A carbon substitutional on selenium (CSe) in chalcopyrite copper aluminum selenide in I-42d (3.12% C doping) was studied in DD-RSH-CAM (remark: doubtful), where its net μ_spin per cell equals 0.000 Bohr magnetons. Within r2SCAN+SOC, a neutral Ti vacancy (site 3 of 3) in HfTi3C2Si2 in Pm (32-atom cell) is found to have a D(E) averaged from about 0.4 eV below to about 0.4 eV above E_F of 0.414 states/eV per atom. A tin substitutional on chromium (SnCr) in rhombohedral ScIn2CrO6 in R3 (substituted fraction x = 1/4) was studied in DFT-r2SCAN, where its unit-cell parameter a equals 5.376 angstrom, its c lattice constant equals 14.24 angstrom, its average bond length at the dopant site (6 nearest neighbors) equals 2.082 angstrom and its relative change in mean atomic volume equals 2.259 %. Within DFT-HSE06, monoclinic BaTiS4 in C2/c (remark: doubtful) is found to have a harmonic mean of the directional hole effective masses of 1.107 m₀.